Calculated properties

clean copper (111) surface, ordered monolayer of the phosphonic acid C12H24F3O3P (R-PO(OH)2 → RPO3H* + ½ H2, R = 12,12,12-trifluorododecyl), 3.04 molecules per nm², 1 per cell | optB88-vdW on rev-vdW-DF2 geometries (remark: not checked against measurements) | energy change per molecule on reaction of the gas with the uncoated surface (negative if energy is released) -2.74 eV